## Nb2TaCN2 [No. 156], B-for-C substitution, 1 in every 4 substituted
r²SCAN results
density of electronic states g(E) within roughly 0.4 eV on either side of the Fermi level: 0.429 states/eV per atom

## ZrSe3 [P21/m]
GFN1-xTB (tight binding) results
density of electronic states g(E) within roughly 0.4 eV on either side of the Fermi level: 0.212 states/eV per atom

## Ga4PtRhLi2 [No. 166], Pd-for-Rh substitution, +2% biaxial strain in the (0001) plane (cubic {111}), 14.3% Pd substitution
GGA-PBE results
density of electronic states g(E) within roughly 0.4 eV on either side of the Fermi level: 0.325 states/eV per atom

## NbZrSrBaO6 [No. 216]
LAK results
remark: doubtful
density of electronic states g(E) within roughly 0.4 eV on either side of the Fermi level: 0.206 states/eV per atom

## ordered Hf0.75Ti0.25N [No. 221], O-for-N substitution (next to 4 Hf and 2 Ti), 1 in every 16 substituted
optB88-vdW results
density of electronic states g(E) within roughly 0.4 eV on either side of the Fermi level: 0.374 states/eV per atom

## Sn4Ge7Si [No. 156]
GGA-PBEsol results
density of electronic states g(E) within roughly 0.4 eV on either side of the Fermi level: 0.154 states/eV per atom

## Al5N2P2As [No. 160], neutral N monovacancy (site 1 of 2), periodic cell with 30 atoms
GGA-PBEsol results
density of electronic states g(E) within roughly 0.4 eV on either side of the Fermi level: 0.135 states/eV per atom

## HfTiGe2Si2 [F222], W substituting for Hf, 16.7% W
GGA-PBE results
density of electronic states g(E) within roughly 0.4 eV on either side of the Fermi level: 0.332 states/eV per atom